{"compound": "α-Al2O3", "space_group": "R-3c, no. 167", "system": "substitutional phosphorus on the aluminum site, net spin 0 μB at charge 0 and 1 μB at charge -1", "method": "HISS", "mass-weighted displacement ΔQ between the charge states (0/-1) [amu^½ Å]": 4.11, "largest displacement of an atom between the charge states (0/-1) [Å]": 0.57}
{"compound": "β-Si3N4", "space_group": "P6_3/m, no. 176", "system": "substitutional silver on the silicon site, net spin 2 μB at charge -1 and 1 μB at charge -2", "method": "DD-r2SCAN", "mass-weighted displacement ΔQ between the charge states (-1/-2) [amu^½ Å]": 1.44, "largest displacement of an atom between the charge states (-1/-2) [Å]": 0.10}
{"compound": "monoclinic HfO2", "space_group": "P21/c", "system": "interstitial C, net spin 0 μB at charge +4 and 1 μB at charge +3, in a metastable form at charge +3", "method": "DFT (r2SCAN)", "remark": "one charge is never the lowest (negative U)", "mass-weighted displacement ΔQ between the charge states (+4/+3) [amu^½ Å]": 3.06, "largest displacement of an atom between the charge states (+4/+3) [Å]": 0.16}
{"compound": "4H-SiC", "space_group": "P63mc", "system": "B on Si's site next to a vacancy of Si, on the hexagonal site of Si and the hexagonal site of Si, net spin 3 μB at charge -2 and 2 μB at charge -3, in a metastable form at charge -3", "method": "DFT (r2SCAN)", "remark": "the spin is unsure; the pair isn't bound at some charges", "mass-weighted displacement ΔQ between the charge states (-2/-3) [amu^½ Å]": 0.70, "largest displacement of an atom between the charge states (-2/-3) [Å]": 0.06}
{"compound": "low quartz (SiO2)", "system": "sodium at an interstitial site, net spin 1 μB at charge 0 and 0 μB at charge -1, in a metastable form at charge -1", "method": "HISS", "remark": "one charge is never the lowest (negative U)", "mass-weighted displacement ΔQ between the charge states (0/-1) [amu^½ Å]": 7.37, "largest displacement of an atom between the charge states (0/-1) [Å]": 1.07}
{"compound": "zinc-blende SiGe", "space_group": "F-43m, no. 216", "system": "silicon vacancy, an ordered alloy, net spin 2 μB at charge 0 and 3 μB at charge -1, in a metastable form at charge 0", "method": "hybrid DFT (HSE06)", "remark": "the spin is unsure", "mass-weighted displacement ΔQ between the charge states (0/-1) [amu^½ Å]": 2.99, "largest displacement of an atom between the charge states (0/-1) [Å]": 0.14}
{"compound": "diamond cubic Si", "system": "chromium at an interstitial site, net spin 5 μB at charge +1 and 4 μB at charge 0", "method": "DD-r2SCAN", "mass-weighted displacement ΔQ between the charge states (+1/0) [amu^½ Å]": 0.54, "largest displacement of an atom between the charge states (+1/0) [Å]": 0.03}
{"compound": "wurtzite GaN", "system": "substitutional palladium on the gallium site, net spin 3 μB at charge 0 and 2 μB at charge -1", "method": "hybrid DFT (HSE06)", "mass-weighted displacement ΔQ between the charge states (0/-1) [amu^½ Å]": 1.25, "largest displacement of an atom between the charge states (0/-1) [Å]": 0.17}
{"compound": "diamond-cubic Ge", "space_group": "Fd-3m, no. 227", "system": "substitutional sulfur dopant, net spin 1 μB at charge +1 and 0 μB at charge 0", "method": "hybrid DFT (HSE06)", "remark": "it has rearranged away from the named sites", "mass-weighted displacement ΔQ between the charge states (+1/0) [amu^½ Å]": 8.06, "largest displacement of an atom between the charge states (+1/0) [Å]": 1.07}
{"compound": "monoclinic ZnGaInO4", "space_group": "P2/m, no. 10", "system": "hydrogen-tungsten pair (H_i–W_In), with its cations ordered, on the In site with 6 O neighbours at a mean 2.19 Å, net spin 1 μB at charge +3 and 2 μB at charge +2", "method": "DFT (r2SCAN)", "remark": "the pair isn't bound at some charges", "mass-weighted displacement ΔQ between the charge states (+3/+2) [amu^½ Å]": 1.82, "largest displacement of an atom between the charge states (+3/+2) [Å]": 0.09}